Computed values

thermal ALD of Mo on Mo(321) using MoF6 and H2O, doses: 10 Pa for 2 s then 100 Pa for 10 s, with 5 s purges by a mean-field microkinetic model on rev-vdW-DF2 (worse than guessing on published processes) (remark: this model missed its lab check; every site acts as a step edge in the model; saturation is unsure, as dense layers rebuild the surface; no growth of Mo, with solid MoO2 favoured; that may be false, as this functional puts deposition too far uphill) => net growth per cycle (GPC) of Mo at 200 °C 0.00 atoms/nm², net growth per cycle (GPC) of Mo at 300 °C 0.00 atoms/nm², net growth per cycle (GPC) of Mo at 400 °C 0.00 atoms/nm²